DFT results

Si(111), with one F on each top Si atom, etch step (*Si)3Si• + HCl(g) → (*Si)3SiCl + H(g) (the dangling bond taking Cl from HCl), 1.15 nm² cell
functional: rev-vdW-DF2//r²SCAN+rVV10
remark: not checked against measurements
pre-reaction adsorption energy, negative for a bound state: -0.24 eV
ΔE_rxn (separated reactants → separated products): 0.49 eV
reaction energy from the separated reactants to the adsorbed products, before desorption: 0.46 eV
energy change on desorption of the gaseous product: 0.03 eV

α-cristobalite SiO2(101) with 4.9 single silanols per nm², etch step (*O)3SiF + NH3(g) → (*O)2SiF(NH2) + *OH (NH3 breaking the Si-O back bond), 1.63 nm² cell
functional: RPBE//r²SCAN+rVV10
remark: not checked against measurements
pre-reaction adsorption energy (negative = favorable): -0.47 eV
reaction energy from separated reactants to product: 0.72 eV
ΔE_r for the best of the sites examined (separated reactants to product): 0.69 eV